At the r2SCAN+SOC level, tetragonal Sc5Sn2Sb (space group I4/mcm) (remark: doubtful: the average over energy may be far from the value at the Fermi level itself, and can even change the other way) shows a DOS near EF (about ±0.4 eV) of 1.060 states/eV per atom.